Computed values

r2SCAN predicts that heavily gallium-doped 3C-SiC (F-43m, doping concentration 1.5×10²¹ cm⁻³, 3.12% Si-site substitution) (periodic array of neutral dopants, at the undoped r2SCAN lattice, no spin-orbit coupling) (remark: the same calculation in HSE06 missed its lab check) has a calculated ΔEg on doping (host-like band edges) of -0.025 eV.
HSE06 on r2SCAN geometries predicts that Bi-doped InAs (F-43m, 6.25% of As sites substituted, 1.1×10²¹ cm⁻³) (periodic array of neutral dopants, at the undoped r2SCAN+rVV10 lattice, no spin-orbit coupling) (remark: this method missed its lab check) has a calculated ΔEg on doping (host-like band edges) of -0.075 eV.
LAK on r2SCAN geometries gives Fd-3m Ge_(1−x)Tl_x with x = 0.781% (3.4×10²⁰ substitutional Tl atoms per cm³) (periodic array of neutral dopants, at the undoped r2SCAN lattice, no spin-orbit coupling, conduction band edge taken at L) (remark: the same calculation in HSE06 missed its lab check) a calculated ΔEg on doping (host-like band edges) of -0.097 eV.
r2SCAN predicts that SiGe:In (F-43m, N_In = 3.7×10²⁰ cm⁻³, 1.56% of Si sites) (ordered alloy, periodic array of neutral dopants, at the undoped r2SCAN lattice, no spin-orbit coupling) (remark: the same calculation in HSE06 missed its lab check) has a calculated ΔEg on doping (host-like band edges) of -0.085 eV.
LAK on r2SCAN geometries predicts that SiGe:Bi (F-43m, N_Bi = 8.7×10²⁰ cm⁻³, 3.7% of Ge sites) (ordered alloy, periodic array of neutral dopants, at the undoped r2SCAN lattice, no spin-orbit coupling) (remark: the same calculation in HSE06 missed its lab check) has a calculated ΔEg on doping (host-like band edges) of -0.066 eV.
r2SCAN gives Si3Ge:In (P-4m2, [In] = 2.5×10²⁰ cm⁻³, 2.08% of Ge sites) (ordered alloy, periodic array of neutral dopants, at the undoped r2SCAN lattice, no spin-orbit coupling) (remark: the same calculation in HSE06 missed its lab check) a calculated ΔEg on doping (host-like band edges) of -0.076 eV.
LAK on r2SCAN geometries gives heavily germanium-doped 3C-SiC (F-43m, doping concentration 1.8×10²¹ cm⁻³, 3.7% Si-site substitution) (periodic array of neutral dopants, at the undoped r2SCAN lattice, no spin-orbit coupling) (remark: the same calculation in HSE06 missed its lab check) a calculated ΔEg on doping (host-like band edges) of 0.005 eV.
r2SCAN on r2SCAN+rVV10 geometries gives 2H-MoSe2 (P63/mmc) with Br on 1.56% of the Se sites (5.0×10²⁰ cm⁻³) (bulk layered crystal, periodic array of neutral dopants, at the undoped r2SCAN+rVV10 lattice, no spin-orbit coupling) (remark: the same calculation in HSE06 missed its lab check) a calculated ΔEg on doping (host-like band edges) of -0.064 eV.
LAK on r2SCAN geometries predicts that β-Ga2O3 (C2/m) with Si on 4.17% of the Ga sites (1.6×10²¹ cm⁻³) (periodic array of neutral dopants, site beside 4 O, at the undoped r2SCAN lattice, site symmetry m, no spin-orbit coupling) (remark: the same calculation in HSE06 missed its lab check) has a calculated ΔEg on doping (host-like band edges) of -0.016 eV.
LAK on r2SCAN geometries predicts that SnO2 (P42/mnm) with Ta on 4.17% of the Sn sites (1.1×10²¹ cm⁻³) (periodic array of neutral dopants, at the undoped r2SCAN lattice, no spin-orbit coupling) (remark: the same calculation in HSE06 missed its lab check) has a calculated ΔEg on doping (host-like band edges) of 0.112 eV.
LAK on r2SCAN geometries predicts that InAs (F-43m) with Cd on 6.25% of the In sites (1.1×10²¹ cm⁻³) (periodic array of neutral dopants, at the undoped r2SCAN+rVV10 lattice, no spin-orbit coupling) (remark: the same calculation in HSE06 missed its lab check) has a calculated ΔEg on doping (host-like band edges) of -0.001 eV.
LAK on r2SCAN geometries predicts that heavily doped InGaZnO4 (R3m) in which 3.1×10²¹ hafnium atoms per cm³ replace 25% of the indium atoms (crystal with Ga and Zn in separate layers, periodic array of neutral dopants, at the undoped r2SCAN lattice, no spin-orbit coupling) (remark: the same calculation in HSE06 missed its lab check) has a calculated ΔEg on doping (host-like band edges) of 0.086 eV.